Simulation summary

Compound & Symmetry & Case & Method & Remark & Result \\
\hline
Ba-alloyed SrTiO$_{3}$ perovskite with 4 Ba on the Sr sublattice per 8 formula units & - & one quasi-random cell, (111) film at +2% biaxial strain, space group Cc & r2SCAN+rVV10 & not checked against measurements; for one orientation of the dopants & normalised weight w_O at the valence band edge 0.99; normalized projection of the CBM onto Ti atoms 0.88; normalized projection of the CBM onto O atoms 0.10 \\
a-In–Ga–Zn–O with cation ratio In:Ga:Zn = 2:1:3 & - & In atom (with a share of the trapped electrons; neighbours O at 2.02, 2.23, 2.50 and 2.57 Å; H at 2.39 Å; nearest metal Zn at 2.46 Å; 1.86 Å from the defect) at an O vacancy holding one H (charge -1; as H on metal; the missing O was bonded to 1 In, 1 Ga and 2 Zn; nearest metals In at 1.9 Å, Ga at 1.9 Å, Zn at 2.4 Å, Zn at 2.4 Å and Zn at 3.4 Å) & LAK on r2SCAN geometries & such values missed their lab check, which had only other elements; a learned potential made the glass; it may ionize in a larger cell; metals trap two of the electrons, and in HSE06 such forms are almost never as stable as charge +1 & ¹¹⁵In C_Q -571 MHz; electric-field-gradient (EFG) asymmetry η 0.46 \\
δ-ZnCl$_{2}$ (100) slab & - & reaction Zn(NMe3)* + 2 Cl* → Zn vacancy + ZnCl2(NMe3)(g) at a top Zn atom (originally bonded to 4 Cl), 1.82 nm^2 surface supercell & ωB97M-V//r2SCAN+rVV10 & not checked against measurements & etch product desorption energy 2.38 eV \\
HfN & Fm-3m & O trapped at a vacancy of N, O next to 6 Hf, including the vacancy's formation, O taken from H2O with release of H2, removed N referred to the pure element & PBEsol on rescaled r2SCAN geometries & not checked against measurements & solution energy without ZPE correction 1.72 eV; heat of solution with the ZPE correction calculated in r2SCAN 1.48 eV \\